Calculated properties

PBEsol gives the band of the symmetric Ru-O stretch of O bonded to three Ru and Ti (the lower in wavenumber of 2 such; one mode per cell) at the reacting site after the step TiCl4 → TiCl3* + Cl* on Ru(0001), with a quarter layer of O in hcp hollows (2×2) (1.0 nm² cell) (remark: the product may have lower forms) an avg. bond length (stretching bonds) of 2.159 Å.

HSE06 gives interstitial O near the interface of SiO2 on the polar faces of 4H-SiC (2.0 Å into the amorphous SiO2 from interface 2, the C face, (000-1), of 4H-SiC against SiO2, bonded to 1 O + 1 Si at charge 0, bonded to 2 Si at charge -2) (remark: one site in one model; its rebonding leaves an atom further out short of a bond; its depth differs with its charge; this method missed its lab check; includes rebonding) a Franck–Condon level for -1 → 0 above the valence band top of 4H-SiC of 0.08 eV, a reorganization energy in the final charge state, q = -1 → 0 of 1.11 eV and a mass-weighted displacement ΔQ between charge states 0 and -1 of 12.4 amu^½ Å.

B2GP-PLYP-D3(BJ)//ωB97X-D3(BJ) predicts that the gas-phase dissociative electron attachment e⁻ + MnCp(CO)(NH3) → Mn(CO)(NH3) + Cp⁻ (remark: not checked against measurements; a ground state's spin is unsure; spin-contaminated) has a reaction threshold energy from thermochemistry at 0 K of 1.50 eV.

HSE06-D3(BJ)//r²SCAN+rVV10 predicts that the reaction Al* + 3 F* + 3 Hacnac(g) → Al vacancy + Al(acnac)3(g) + 3 HF(g) (acnac = 4-iminopent-2-en-2-olate) at a top Al atom (originally bonded to 3 F and 3 O) on fluorinated α-Al2O3(0001), with 10.2 F per nm² (in a rebuilt form of the surface, 1.37 nm² cell) (remark: r2SCAN+rVV10 missed its lab check on which materials etch; the surface has many rebuilt forms, and lower ones may exist) has an energy of the overall reaction per atom removed of 4.11 eV.

r²SCAN+rVV10 predicts that the band of the antisymmetric C-H stretch of CH3 bonded to Si (2 modes per cell) at the reacting site before the step Cl* + SiMe3* → SiMe3Cl (earlier: SiMe3Cl dissociates at its bond to Cl) on bare Mo(110) surface (1.1 nm² supercell) has an avg. bond length (stretching bonds) of 1.093 Å and a Cartesian IFC between the bonded atoms in the bond direction of 30.3 eV/Å².

HSE06 predicts that a Ga vacancy near the Si<sub>3</sub>N<sub>4</sub>/Al<sub>0.25</sub>Ga<sub>0.75</sub>N interface, polar faces (d = 3.2 Å from interface 1 on the Al<sub>0.25</sub>Ga<sub>0.75</sub>N side, metal-polar Al<sub>0.25</sub>Ga<sub>0.75</sub>N (0001) contacting Si<sub>3</sub>N<sub>4</sub>, 4×N coordination) (remark: one site in one model; this method missed its lab check) has an isotropic part of the 14N hyperfine tensor at the atom with the largest spin, charge state -1 of 16.8 MHz.

TASK predicts that extra O atom at an interstitial site near the amorphous HfO<sub>2</sub>/amorphous In<sub>2</sub>O<sub>3</sub> interface (distance to interface 1 = 6.8 Å, in a-In<sub>2</sub>O<sub>3</sub>, local coordination 1 In + 2 O at q = +2, 4 In at q = -2) (remark: one site in one model; the glass itself may hold the carrier; includes a wider rearrangement of the stack; the defect moves or rebonds away from this site; its depth differs with its charge; the same calculation in HSE06 missed its lab check) has a thermodynamic charge-state transition energy (0/-2) measured from the valence band top of amorphous In<sub>2</sub>O<sub>3</sub> of 1.25 eV.

r²SCAN+rVV10 gives a single Sb adatom at a close-packed step of fcc Co(100) a relative energy of the lower-edge step site (terrace = 0) of -0.520 eV.

PBEsol predicts that the band of the antisymmetric Zn-O stretch of O bonded to Mo and three Zn (the lower in wavenumber of 2 such; one mode per cell) at the reacting site after the step MoO2Cl2 → MoO2Cl* + Cl* on bare wurtzite ZnO(10-10) (1.3 nm² cell) (remark: the product may have lower forms) has an avg. bond length (stretching bonds) of 2.073 Å.

optB88-vdW//rev-vdW-DF2 predicts that CH<sub>3</sub> adsorbed on Ir(111) already carrying 3.9 CO adsorbates per square nanometre (1.03 nm² surface supercell) (remark: the same calculation in rev-vdW-DF2 missed its lab check on clean surfaces) has an E<sub>ad</sub> (negative = bound) of -2.00 eV and an E<sub>ads</sub> − E<sub>ads</sub>(clean surface), positive if weaker of 0.19 eV.

DD-PBE0 predicts that interstitial H in a-InGaZnO<sub>4</sub> cooled at a rate of 270 K ps⁻¹ (remark: a learned potential made the glass; the activation energy is too high, to judge by measurements) has a standard deviation among samples of the long-range migration barrier measured from the deepest site, charge +1 of 0.23 eV.

HSE06-D3(BJ)//r²SCAN+rVV10 with a CCSD(T) cluster correction gives the etch step (*O)Si(OH)3 + H2O(g) + H2O(g) → *OH + H2O(g) + Si(OH)4(g) (H2O breaking the last Si-O back bond, with a second H2O as the proton's relay; once the site has reacted with 1 H2O) on SiO<sub>2</sub>(0001) (α-quartz, 9.7 geminal SiOH/nm²) (1.44 nm² supercell) (remark: not checked against measurements) a pre-reaction coadsorption energy of the two molecules (negative values indicate binding) of -1.21 eV.

r²SCAN+rVV10 predicts that Ta_1 on Al(100) (remark: this method missed its lab check on metal adatoms; a lower site may have been missed; probably depends on the cell's size; one such structure, met by chance) has an atomic adsorption energy with respect to the isolated atom, once incorporated into or reconstructing the surface of -7.752 eV.

r2SCAN gives an O vacancy with added H near the interface of Hf0.5Zr0.5O2/SiO2 on Si(001) (0.1 Å into the amorphous Hf0.5Zr0.5O2 from interface 2, the first interface of SiO2 with Hf0.5Zr0.5O2) (remark: one site in one model; the passivant doesn't stay bonded at the defect; its depth differs with its charge; this method missed its lab check) an O–H bond length in charge state +3 of 0.968 Å, a harmonic O-H stretch wavenumber, charge state +3 of 3714 cm-1, an anharmonic ν(O-H), q = +3 of 3538 cm-1, a harmonic ω(O-D) at charge state +3 of 2704 cm-1 and an anharmonic stretch wavenumber of the O-D bond, charge +3 of 2610 cm-1.

PBEsol on r²SCAN+rVV10 geometries gives a free-standing (111) slab of monoclinic (P21/c) HfO<sub>2</sub> with 6 cation layers (adsorbate-free, 2 Al substituted for Hf and 1 O removed per 49 Å² cell, Al at the film center) (remark: not checked against measurements) an E<sub>sol</sub> (α-Al2O3 and m-HfO<sub>2</sub> references) of 1.479 eV per Al and an unsigned change in vacuum-level step relative to the undoped film of 0.44 eV.

binary-encounter-Bethe (BEB) theory on G0W0 levels//ωB97X-D3(BJ) predicts that gaseous ZnH (name: zinc monohydride) (remark: this method missed its lab check) has a maximum total electron-impact ionization cross section of 4.12 Å².

r2SCAN gives interstitial C in monoclinic ZrO2 (P21/c) (net spin 0 μB at charge +4 and 1 μB at charge +3, in a metastable form at charge +3) (remark: one charge is never the lowest (negative U)) a mass-weighted displacement ΔQ between charge states +4 and +3 of 2.35 amu^½ Å and a max. atomic displacement, +4/+3 of 0.27 Å.

r2SCAN predicts that N at the Cu(111)/Ta-terminated rock-salt TaN(111) coincidence interface (solute coverage 1 atom per 0.72 nm², 13:9 coincidence cell, 13.9° rotation, TaN strained -2.3% and -2.3%) (remark: not checked against measurements; an idealized interface, with no sites tried inside the TaN; the partner has distorted) has a segregation energy at the most stable site, relative to an interstitial site in bulk Cu (negative = favorable segregation) of -2.78 eV.

HSE06 gives Ga on Si's site near the interface of pseudomorphic Si0.75Ge0.25 on Si(001) (2.1 Å into the Si0.75Ge0.25 from interface 1, at a site bonded to 4 Si) (remark: one site in one model; shallow levels aren't counted) a charge state with the lowest formation energy at every Fermi level in the Si<sub>0.75</sub>Ge<sub>0.25</sub> gap of -1 e.

r2SCAN predicts that In diffusion by exchange with a vacancy in TiRu (Pm-3m, No. 221) (substituting for Ti, as a complex with a vacant Ti site) has a Bader charge on In in the most stable configuration of 0.35 e, a local magnetic moment on In in the most stable configuration of 0 μB, a relaxation volume in the lowest-energy state of -1.4 Å³, a d<sub>min</sub>(In-Ru) in the lowest-energy configuration of 2.70 Å and a d<sub>min</sub>(In-Ti) in the lowest-energy configuration of 3.03 Å.

r²SCAN+rVV10 predicts that wurtzite AlN(0001) sandwiched between short-circuited Ru(0001) electrodes (8 cation planes thick, hcp Ru strained to fit the film, abrupt single-domain model, with 1/3 N removed for each outermost cation at its top interface, polarized toward the top interface, planes counted from the interface that the polarization points away from) (remark: not checked against measurements) has a PDOS of cation plane 7 at the Fermi level of 0.0034 per eV per cation and a PDOS of cation plane 8 at the Fermi level of 0.033 per eV per cation.

TASK gives a vacant O site with NH introduced, located close to where amorphous SiO<sub>2</sub> meets amorphous InGaZnO<sub>4</sub> in model 2 (in the amorphous InGaZnO<sub>4</sub>, 0.5 Å away from interface 1) (remark: one site in one model; a metastable level in HSE06; the glass itself may hold the carrier; the passivant doesn't stay bonded at the defect; includes a wider rearrangement of the stack; an unsure charge correction; the same calculation in HSE06 missed its lab check) a thermodynamic charge-state transition energy (+5/+4) measured from the valence band top of amorphous InGaZnO<sub>4</sub> of 2.45 eV.

RPBE//rev-vdW-DF2 predicts that the reaction POF3* → PF3* + O* on Rh(100) (remark: the reactant is unbound in this method, so this means little) has an activation barrier relative to the adsorbed reactant of 0.14 eV.

HISS + transition-state theory with r²SCAN prefactors gives H interstitial in amorphous In-W-O (In:W = 5:1) (number of atoms: 165, sample index: 1) (remark: a learned potential made the glass; the activation energy is too high, to judge by measurements on In-Ga-Zn oxides) a base-10 logarithm of the defect diffusivity in cm²/s at 100 °C in the +1 charge state of -19.7, a base-10 logarithm of the defect diffusivity in cm²/s at 200 °C in the +1 charge state of -15.9, a base-10 logarithm of the defect diffusivity in cm²/s at 300 °C in the +1 charge state of -13.5 and a base-10 logarithm of the defect diffusivity in cm²/s at 400 °C in the +1 charge state of -11.7.

r²SCAN on HSE06 geometries predicts that an interstitial N atom adjacent to Nb replacing Hf in monoclinic hafnium(IV) oxide (charge -1, spin 1/2, about C1 symmetry, nucleus: Hf with 7 O at 2.03 to 2.27 Å, 3.95 Å from the atom with the most spin) (remark: hardly checked against measurements for such a metal; this charge is never the stable one; the isotropic part lacks core polarization) has a ¹⁷⁷Hf isotropic hyperfine parameter a<sub>iso</sub> of 6.11 MHz and an axial part (A∥ − A<sub>iso</sub>)/2 of the ¹⁷⁷Hf hyperfine tensor of 0.22 MHz.

rev-vdW-DF2 predicts that the band of the torsion of NH2 bonded to Al (mixed with the wag of NH2 bonded to Al; rock of NH2 bonded to Al; one mode per cell) at the reacting site before the step N-H* + HfCl4 → N-HfCl3* + HCl on AlN(10-10), with one NH2 on each top Al and one H on each top N (0.9 nm² cell) (remark: not checked against measurements; less sure, as it couples to atoms that were held) has an IR intensity per cell with the field normal to the surface of 18 km/mol.

LAK on r²SCAN geometries gives a Ga atom (bonded to 5 O; to 6 O without the defect; 2.40 Å from the defect) at an O vacancy (charge +2; the missing O was bonded to 1 In, 2 Ga and 1 Zn; nearest metals Ga at 1.9 Å, Zn at 2.2 Å, In at 2.3 Å, Ga at 2.4 Å and Ga at 3.5 Å) in amorphous In-Ga-Zn-O (In:Ga:Zn = 1:4:1) (remark: such values missed their lab check; a learned potential made the glass; includes a lasting rearrangement of the glass) a ⁷¹Ga NMR quadrupolar coupling parameter C_Q of 16.0 MHz.

DD-PBE0 on HSE06 geometries predicts that an O self-interstitial adjacent to an O self-interstitial in A-type lanthanum sesquioxide (charge -1, spin 1/2, about C1 symmetry, nucleus: O with 1 O at 1.44 Å and 4 La at 2.47 to 3.11 Å, part of the defect, 5.64 Å from the atom with the most spin) (remark: this charge is never the stable one) has an a<sub>iso</sub>(¹⁷O) of 0.10 MHz, an A<sub>dip</sub>(¹⁷O) (A∥ = A<sub>iso</sub> + 2A_dip) of -0.12 MHz, a C<sub>Q</sub>(¹⁷O) of -17.8 MHz and a spin-up minus spin-down electron count in the atom's Voronoi cell of 0.000 electrons.

HSE06 predicts that amorphous indium tin zinc oxide (In:Sn:Zn = 3:1:2 in atomic ratio) with interstitial hydrogen (averaged over sites) (remark: a learned potential made the glass; not checked against measurements) has a lowest one-hop O–O proton transfer barrier, q = +1 of 0.61 eV.

r2SCAN gives diffusion of the pair of substitutional Si and a vacancy on Rh sites in bulk CsCl-type RhAl (remark: not checked against measurements) an energy barrier for migration of 3.54 eV.

r2SCAN predicts that a freestanding NW (wire axis ∥ [001], D = 0.77 nm) of diplatinum silicide (Pt<sub>2</sub>Si) (I4/mmm, No. 139) (18 atoms/cell, cell formula Pt<sub>12</sub>Si<sub>6</sub>) (remark: magnetic here, unlike the bulk, perhaps spuriously; another spin state competes) has a N(E<sub>F</sub>) of 0.698 states/(eV atom).

r2SCAN predicts that an additional Cl atom in a-Mo<sub>2</sub>C (ensemble average over cells, strongest binding site half occupied when equilibrated with ideal Cl<sub>2</sub> gas) (remark: not checked against measurements; a site's energy may be too low, if the glass itself settled; a most stable site has a host atom moved to another place, and a lower one may have been missed; the glass itself settled at a site, which makes this unsure; a learned potential made the glass) has a log10 of the gas pressure in bar at 25 °C of 37.7, a log10 of the gas pressure in bar at 100 °C of 32.1 and a log10 of the gas pressure in bar at 400 °C of 22.0.